First-principles data

compound & symmetry & case & theory & remark & result \\
\hline
Rb2Sb2SSe3 & P1 & - & DFT-PBEsol & without LO-TO splitting & highest optical phonon frequency at Γ 318 cm⁻¹ \\
LiTiSe2 & P-3m1 & at p = 4 GPa & LDA+SOC & - & electronic density of states near the Fermi level (within about 0.2 eV) 0.537 states/eV per atom \\
In4NSb3 & Pmm2 & - & hybrid DFT (HSE06) & - & calculated energy band gap 0.00 eV \\
C5H8Cl8Nb2O5 & P21/c & - & DFT (LDA) & doubtful: it includes the strain energy of another functional's geometry & ΔE_f -1.05 eV/atom \\
Hf3Co & Cmcm & - & DFT (r2SCAN) & - & length of lattice vector a 3.221 Å; b-axis length 10.81 Å; c-axis lattice parameter 8.780 Å; ρ 12.91 g/cm^3; nearest-neighbor distance averaged over all atoms 2.557 Å \\
ScHfRuIn & P4mm & - & BEEF-vdW & - & volume per atom 19.7 Å^3/atom \\
FeNbF6 & Fm-3m & at 1.5 GPa & rVV10 & - & electronic density of states near the Fermi level (within about 0.2 eV) 0.640 states/eV per atom; spin polarization near E_F -100 %; largest local magnetic moment (spin contribution) 3.469 Bohr magnetons \\
PbZrS3 & Pm-3m & - & DFT (LDA) & doubtful & conduction-band effective mass 0.23 m₀ \\
Ca3Mg2Cu2P4 & P-3m1 & - & DFT-PBEsol & - & volume per atom 19.2 Å^3/atom \\
Zr2Co2GeSb & I-42d & - & MACE-MPA-0 (machine-learned potential) & - & ΔE_f -0.63 eV/atom \\
zinc chloride & - & 2D sheet, biaxial strain ε_∥ = -0.75% & DFT (r2SCAN) & - & lowest ω_opt(Γ) (< 0 if imaginary) 119.4 cm⁻¹ \\
L12 Ni3Sn & Pm-3m & +2.4% uniaxial strain along [001], other dimensions held & DFT-PBEsol & - & mean Fermi speed 1.474 10⁵ m/s; strain energy E_s 5.622 meV/atom; tension-positive uniaxial stress 6.194 GPa \\
C8H7BrO2 & P-1 & at p = 8 GPa & rVV10 & - & conduction-band effective mass 3.32 m₀ \\
Ga4AlAsN6 & R3 & - & HLE17 & - & conduction-band effective mass 0.32 m₀ \\
cadmium silicon phosphide & P-4m2 & - & DFT (r2SCAN) & - & volume per atom 21.2 Å^3/atom \\
Rh2Co8Ni & C2/m & - & SOGGA11 & - & electronic density of states near the Fermi level (within about 0.4 eV) 1.410 states/eV per atom; spin polarization near E_F -39.92 %; largest local magnetic moment (spin contribution) 1.705 Bohr magnetons \\
MgPd3Cu2 & P-3m1 & biaxially strained by +3% in the (10-10) plane & DFT-PBEsol & - & strain energy E_s 16.49 meV/atom; mean in-plane normal stress in the tension-positive convention 6.181 GPa \\
B2 zinc oxide & - & - & optPBE-vdW & - & electronic density of states near the Fermi level (within about 0.2 eV) 0.375 states/eV per atom; mean Fermi speed 1.444 10⁵ m/s \\
FeCoPt6Ni6 & Cm & - & DFT (r2SCAN) & - & volume per atom 13.1 Å^3/atom \\
HfZrTi2Si8 & Pm & +1.6% (100) biaxial strain, out-of-plane dimension fixed & LAK & - & electronic density of states near the Fermi level (within about 0.4 eV) 0.266 states/eV per atom \\
Pt3Al5 & C2/m & - & DFT-PBEsol & - & ΔE_f -0.68 eV/atom \\
RbCrVCl6 & P-31c & biaxially strained by +1.5% in the (0001) plane & hybrid DFT (HSE06) & - & calculated energy band gap 2.06 eV \\
BaFeMnP2 & I-4m2 & - & DFT (r2SCAN) & - & electronic density of states near the Fermi level (within about 0.4 eV) 0.369 states/eV per atom; spin polarization near E_F -14.72 %; largest local magnetic moment (spin contribution) 3.692 Bohr magnetons \\
MnAl4 & I4/m & - & PET-OMat-S (machine-learned potential) & - & Voigt–Reuss–Hill shear modulus 53.43 GPa; isotropic Young's modulus in the Voigt–Reuss–Hill (VRH) scheme 134.1 GPa; elastic stiffness coefficient c11 169.3 GPa; elastic stiffness coefficient c12 56.72 GPa; elastic stiffness coefficient c13 57.45 GPa; elastic stiffness coefficient c33 140.9 GPa \\